| compound | space group | theory | plasma frequency ω_p [eV] | rms band velocity at the Fermi level [×10⁵ m/s] | resistivity–mean free path product (ρλ) [×10⁻¹⁶ Ω m²] | lowest Drude plasma frequency [eV] | maximum Drude plasma frequency [eV] | figure of merit ρλ along the optimal transport axis [×10⁻¹⁶ Ω m²] |
|---|---|---|---|---|---|---|---|---|
| monoclinic La3AgIn3 | C2/m, no. 12 | r²SCAN | 1.85 | 2.49 | 39.7 | 1.43 | 2.31 | 27.2 |
| tetragonal MgInGa6 | P4/mmm, no. 123 | r²SCAN | 8.79 | 12.2 | 8.30 | 8.37 | 9.00 | 7.95 |
| tetragonal Sr2Au3Zn4Sn | P-4m2, no. 115 | r²SCAN | 4.62 | 6.19 | 15.8 | 2.35 | 5.41 | 11.7 |
| Ta3RuN | Cmcm | r²SCAN | 3.73 | 3.69 | 14.0 | 2.94 | 4.36 | 10.8 |
| triclinic Rb4(O2)3 | P1, no. 1 | r²SCAN | 0.39 | 0.41 | 138 | 0.32 | 0.48 | 93.0 |
| rhombohedral Rh2ZnSn4 | R-3m, no. 166 | r²SCAN | 5.36 | 7.86 | 13.8 | 3.43 | 6.10 | 10.8 |
| tetragonal Mg4In5Ga | P4/mmm, no. 123 | r²SCAN | 7.63 | 11.7 | 10.6 | 6.40 | 8.17 | 9.54 |
| LaSc2Ga3 | P4/mmm | r²SCAN | 3.35 | 4.62 | 21.7 | 1.88 | 3.88 | 16.3 |
| Zr3Ti2Rh3 | Immm | r²SCAN | 3.91 | 3.67 | 12.7 | 2.53 | 4.87 | 8.29 |
| BaCuZn3 | Cmcm | r²SCAN | 4.21 | 4.79 | 14.4 | 4.13 | 4.25 | 14.0 |
| monoclinic ScZn11Ga | C2/m, no. 12 | r²SCAN | 5.64 | 9.03 | 14.8 | 5.08 | 6.59 | 11.2 |
| hexagonal Au2InGa2 | P6_3/mmc, no. 194 | r²SCAN | 6.44 | 9.96 | 12.6 | 4.53 | 7.21 | 10.2 |